Simulation summary

When HBr adsorbed on Si-terminated C54-TiSi2(111) is calculated with rev-vdW-DF2, the Br-H bond length within the adsorbate is 1.47 Å.